{"formula": "MgNbOsGa(110) slab", "sg": "F-43m", "case": "15.5 Å film", "xc": "DFT-r2SCAN", "calculated bandgap energy [eV]": 0.0}
{"formula": "IrCuO₃", "sg": "C2/m", "xc": "DFT-PBEsol", "formation enthalpy [eV atom⁻¹]": -0.7}
{"formula": "Zr₃AlO", "sg": "Cmcm", "case": "neutral Al self-interstitial, 30-atom cell", "xc": "r2SCAN+SOC", "near-Fermi-level density of states (DOS, window half-width ≈ 0.4 eV) [states/eV per atom]": 0.555}
{"formula": "YCu₂Zn₃", "sg": "P6/mmm", "xc": "HSE12s", "near-Fermi-level density of states (DOS, window half-width ≈ 0.4 eV) [states/eV per atom]": 0.407}
{"formula": "ordered Sn₀.₇₅Ge₀.₇₅Si₀.₅C", "sg": "P1", "xc": "MACE-MPA-0 (machine-learned potential)", "remark": "doubtful: it relaxed to a cell whose proportions differ from the given one's by over 8%", "G_Hill [GPa]": 22.26, "isotropic Young's modulus in the Voigt–Reuss–Hill (VRH) scheme [GPa]": 60.41, "highest Γ-point phonon frequency of the simulation cell [cm^-1]": 830.4, "energy relative to the composition-weighted average of Ge₃SiC₂ and Sn₃SiC₂ in their Cm forms [meV/atom]": -3.882, "Poisson's ratio (Voigt–Reuss–Hill average)": 0.357, "longitudinal sound speed in the polycrystalline material [km s⁻¹]": 4.289}
{"formula": "Au₂Cu₈Ge", "case": "(100)-oriented film, about 13 Å thick (on the ordered crystal's own axes), with Ag for the outermost Au", "xc": "DFT-PBEsol", "average nearest-neighbor distance [Å]": 2.508, "vertical distance between the top and bottom atoms [Å]": 10.73, "distance from a substituted site to the nearest host atom in the film [Å]": 2.607}
{"formula": "ordered Ta₀.₃₇₅Nb₀.₆₂₅P", "sg": "P1", "case": "neutral missing Nb atom (site 1 of 3), 32-atom cell", "xc": "DFT-PBEsol", "calculated E_LUMO − E_HOMO [eV]": 0.000}
{"formula": "Sc4Au3Ge", "sg": "R-3m", "case": "(10-10) surface, 6.8 Å film", "xc": "DFT (LDA)", "near-Fermi-level density of states (DOS, window half-width ≈ 0.2 eV) [states/eV per atom]": 0.843}
{"formula": "wurtzite InN", "sg": "P63mc", "case": "Ta substituting for In, 1 in 18", "xc": "DFT (LDA)", "remark": "doubtful: it includes the strain energy of another functional's geometry", "ΔE_sub [eV]": -1.7}
{"formula": "ordered CdSe₀.₂₅Te₀.₇₅", "sg": "Amm2", "xc": "DFT-PBEsol", "formation enthalpy [eV atom⁻¹]": -0.4}
{"formula": "ordered Hf₀.₅Ti₀.₅Al₁.₈₇₅Ga₀.₁₂₅", "sg": "Cm", "case": "far pair", "xc": "DFT-r2SCAN", "shortest Ga···Ga pair distance d_min [Å]": 5.181}
{"formula": "Sc₂ZrS₃", "sg": "P6₃/mmc", "case": "neutral missing S atom (next to 6 Sc), 36-atom cell, from the pure elements", "xc": "r2SCAN+SOC", "remark": "doubtful: it includes the strain energy of another functional's geometry", "formation energy E_f [eV]": 4.2}
{"formula": "diamond cubic Si", "sg": "Fd-3m", "case": "substitutional Cl, 1 in 32", "xc": "EV93", "remark": "doubtful: the moment doesn't fit the electron count, so bands are partly filled on this k-mesh", "total spin magnetic moment of the cell [μ_B]": 0.555, "maximum atom-resolved spin moment [μ_B]": 0.051}
{"formula": "Y₂Co₅Ni₅", "sg": "Pmmm", "xc": "DFT-r2SCAN", "lattice parameter along the a axis [Å]": 3.979, "lattice parameter b [Å]": 4.766, "unit-cell parameter c [Å]": 8.615}
{"formula": "Ag₂MnF₆", "sg": "C2/m", "xc": "DFT-PBEsol", "lattice parameter along the a axis [Å]": 5.453, "lattice parameter b [Å]": 9.183, "unit-cell parameter c [Å]": 4.846}
{"formula": "ordered Mg₀.₅Cd₀.₅S₀.₅Se₀.₅(010) slab", "sg": "Cm", "case": "4.2 Å film", "xc": "HISS", "calculated minimum direct energy gap [eV]": 4.046}
{"formula": "Ca₂Pt₄GaSi₃", "sg": "C222", "xc": "rev-vdW-DF2", "near-Fermi-level density of states (DOS, window half-width ≈ 0.4 eV) [states/eV per atom]": 0.489}
{"formula": "RuI₃", "sg": "P-31m", "case": "atomically thin sheet, 2 layers", "xc": "MGGAC", "magnetic moment [μ_B/atom]": 0.2}
{"formula": "Pt₃In₂", "sg": "P6₃/mmc", "case": "Rh substituting for Pt, 1 in 24", "xc": "DFT-PBEsol", "remark": "doubtful", "ΔE_sub [eV]": 0.5}
{"formula": "In₂Ga₄Te₅Se", "case": "neutral Se antisite on the Te site (site 5 of 5) in a sheet, 36-atom cell", "xc": "DFT (LDA)", "remark": "doubtful", "E_vac − E_VBM [eV]": 5.3}
{"formula": "V₄Rh₅", "case": "(100)-oriented film, about 8 Å thick ({110} on the underlying cubic axes)", "xc": "DFT-PBEsol", "lattice parameter along the a axis [Å]": 3.748, "lattice parameter b [Å]": 8.003, "average nearest-neighbor distance [Å]": 2.480, "vertical distance between the top and bottom atoms [Å]": 6.549}
{"formula": "ordered In₀.₂₅Ga₀.₇₅P₀.₇₅Sb₀.₂₅", "sg": "P3m1", "xc": "mBEEF", "calculated bandgap energy [eV]": 0.0}
{"formula": "CaZnIn₄", "sg": "Cmcm", "xc": "MACE-MPA-0 (machine-learned potential)", "G_Hill [GPa]": 11.02, "isotropic Young's modulus in the Voigt–Reuss–Hill (VRH) scheme [GPa]": 29.99, "Poisson's ratio (Voigt–Reuss–Hill average)": 0.360, "longitudinal sound speed in the polycrystalline material [km s⁻¹]": 2.863, "isotropic aggregate V_S [km s⁻¹]": 1.338, "elastic-constant Debye temperature T_D [K]": 152.6}
{"formula": "TiMoSeTe3", "sg": "P-1", "case": "neutral Cu interstitial, 24-atom cell, from the pure elements", "xc": "rVV10", "formation energy E_f [eV]": 0.2}